When unstrained CdTe (zincblende, F-43m) is measured, the hole mass is 0.63 m_e (300 K). According to DFT-r2SCAN, hexagonal cadmium telluride (-0.8% biaxial strain parallel to (10-10)) has a hole effective mass (harmonic mean over directions) of 0.263 m_e, an E_strained − E_unstrained of 1.005 meV/atom and an average in-plane normal stress (+ tensile, − compressive) of -0.490 GPa.

At the DFT-PBEsol level, ordered AlP0.4As0.2Sb0.4 (Cc) (remark: doubtful: it relaxed to a cell whose proportions differ from the given one's by over 8%) shows a hole effective mass (harmonic mean over directions) of 0.301 m_e and an energy difference ΔE with respect to the Imm2 ordered configuration of -4.170 meV/atom.

At the PBEsol+D3(BJ) level, Cd3PbS4 (Cc) shows a hole effective mass (harmonic mean over directions) of 0.927 m_e.

At the DFT (LDA) level, ordered Ga0.5Al0.5N (Cm) (+0.75% biaxial strain parallel to (100)) shows a hole effective mass (harmonic mean over directions) of 0.547 m_e.